Calculated properties

We ran r2SCAN on r2SCAN+rVV10 geometries on a surface Ni atom (bonded to 4 Si, and to 2 C of the adsorbate; 0.2 Å above the adsorbate-free surface's top heavy atom) beside adsorbed MgCp2 (with a ligand detached from its metal) on bare NiSi(010), in the setting Pnma, whose b is the shortest axis (coverage 0.89 per nm²) (remark: the thin slab distorts; the surface is metastable, as it has a lower form; partly dissociated, with a bond stretched by over 18%; at best metastable, as a reacted form is lower) and found that its Bader charge on Ni in the ground state is -0.37 e and its q_Bader(Ni) with the core hole (hole charge included) is -0.01 e.